Calculated properties

r²SCAN run on spinel magnesium gallate, temperature: 300 finished: κ_L,c(300 K) from DFT (r2SCAN) + phonon BTE = 22.40 W/(m K), r2SCAN-calculated κ_ph/CLTE at T = 300 K = 3.37 MW/m; vs measured: thermal conductivity 16.26 W/(m K) (spinel, single crystal, 298 K)
r2SCAN+U, with HSE06's ε∞ run on monoclinic V2CrAlO8 (C2/m, No. 12) finished: static k value = 8.9
r²SCAN run on rhombohedral HgGeF6 (R-3, No. 148) finished: E_form = -2.28 eV atom⁻¹
HSEsol run on stannite ZnAg2SiSe4 (I-42m, No. 121) finished: mean atomic volume = 23.5 A^3/atom
HSE run on trigonal SnMgScLi2Sb (P3m1, No. 156) finished: E_form = -0.61 eV atom⁻¹
r²SCAN run on orthorhombic In3NaS5 (Pbam, No. 55) finished: E_form = -0.91 eV atom⁻¹
r²SCAN run on tetragonal NbKO2F(102) slab (P4/mmm, No. 123) finished: surface energy σ = 0.81 J/m^2
r2SCAN+rVV10 run on tetragonal Bi4Ba3KO12 (P-42m, No. 111) finished: shear modulus G = 61 GPa, E = 156 GPa
r2SCAN+U run on CoGaB2O6 (C2/c) finished: magnetization M = 0.00 μB/atom
r2SCAN+rVV10 run on monoclinic Sn4TeSe3 (Pm, No. 6) finished: E_form = -0.41 eV atom⁻¹
r2SCAN+rVV10 run on Ta2NiS6 (P-3m1), (0001) surface finished: electron work function = 6.04 eV
r²SCAN run on BaLaGa3O7 (Cmm2), (221) surface finished: surface energy σ = 1.05 J/m^2
r²SCAN run on monoclinic Ni2TcNb5B6(31-1) slab (Cm, No. 8), ISPIN = 1 finished: surface energy σ = 3.07 J/m^2
phonons at Γ and the response to a field (r2SCAN) run on cubic AlAuTi (F-43m, No. 216), temperature: 300, bands: hse06, carriers: electrons, doping: 19 finished: ε_s (AMSET input) = 26.4, polar phonon effective energy ħω_eff = 31 meV
r2SCAN+rVV10, for the best-conducting or the mean polarisation run on Pt2S3 (R-3m) (remark: above a zero of ε1 at 0.50 eV that is too damped to count) finished: lowest plasmon excitation energy (polarization-averaged or polarized along the best-conducting direction) = 5.29 eV
r²SCAN run on Be3CoSe4 (I-42m) finished: shear modulus G = 46 GPa, E = 114 GPa
Boltzmann equation in PET-MAD, on a structure that the potential relaxed and DFT didn't run on orthorhombic TaAu2CuTe2Se2 (Cmm2, No. 35), temperature: 300 finished: mean lattice thermal conductivity κ_L at 300 K (BTE, machine learning potential) = 1.56 W/(m K), lattice thermal conductivity along the most conductive direction at 300 K from the Boltzmann transport equation with a machine-learned potential = 1.67 W/(m K), lattice contribution to the thermal conductivity at 300 K, minimized over direction (Boltzmann equation, ML interatomic potential) = 1.46 W/(m K), max-to-min anisotropy ratio of the phonon thermal conductivity at 300 K from BTE calculations with a machine-learned force field = 1.14, isotropic average of κ_l at 300 K in the absence of isotopic disorder (MLFF-based Boltzmann transport calculation) = 1.57 W/(m K), mean frequency-normalised phonon linewidth at 300 K from MLIP-based Boltzmann transport = 3.94 %
r²SCAN run on MnCrN2 (P4/mmm) finished: mean atomic volume = 9.1 A^3/atom
r2SCAN+rVV10 run on InSbS3 (Pnma) finished: E_form = -0.56 eV atom⁻¹
r²SCAN run on orthorhombic SnPb3Ra4 (Pmm2, No. 25) finished: E_form = -0.68 eV atom⁻¹
r²SCAN run on orthorhombic TcLaO5 (Cmcm, No. 63) finished: energy relative to the most stable decomposition products = 10 meV atom⁻¹
r²SCAN run on rhombohedral Zr6N7 (R-3, No. 148) finished: theoretical density = 6.47 g/cm3, energy relative to the most stable decomposition products = 9 meV atom⁻¹, cohesive energy E_c = 7.07 eV atom⁻¹, N(E_F) = 0.24 per eV per atom
r2SCAN with independent particles and HSE06's gap, where absorption reaches 1 per μm run on tetragonal GaN3 (I4/mcm, No. 140) (remark: by direct transitions alone, 0.72 eV above the indirect gap) finished: optical absorption edge taken at α = 1 μm⁻¹ = 2.01 eV
r²SCAN run on tetragonal NiCo(112) slab (I41/amd, No. 141) finished: electron work function = 4.99 eV
r2SCANh, of the electrons alone, at long wavelengths run on trigonal Ti3Bi2O9 (P3c1, No. 158) finished: double refraction = 0.218, refraction index = 2.433
r²SCAN run on cubic Zn3Ag4Mg (Im-3m, No. 229) finished: signed spin polarisation of the current (majority +, minority −) = 0.00 %, smallest principal plasma frequency = 8.74 eV, ħω_p (largest principal component) = 8.74 eV, resistivity–MFP product = 9.4 10⁻¹⁶ Ω m², product of bulk resistivity and mean free path along the most favourable axis = 9.4 10⁻¹⁶ Ω m², resistivity scaling figure of merit ρ_0 × λ (worst axis) = 9.4 10⁻¹⁶ Ω m²
r²SCAN run on rhombohedral Be7Cu4Ni (R-3m, No. 166) finished: E_form = -0.14 eV atom⁻¹
r²SCAN run on half-Heusler IrNbGe finished: shear modulus G = 84 GPa, E = 222 GPa
r²SCAN run on PdPt3Se4 (P42/m), temperature: 300 finished: κ_L,c(300 K) from DFT (r2SCAN) + phonon BTE = 11.90 W/(m K)
r²SCAN run on KTlY2Hg2Te6 (Pmmn) finished: mean atomic volume = 34.2 A^3/atom
r2SCAN+rVV10 run on orthorhombic CoTmCsS3 (Cmcm, No. 63) finished: B_0 = 36 GPa
r²SCAN run on monoclinic VZnO3 (Cc, No. 9) finished: max. atomic moment = 0.77 μ_B, J_s = 0.23 T, FM stabilisation energy against the most favourable competing order = 11 meV per magnetic atom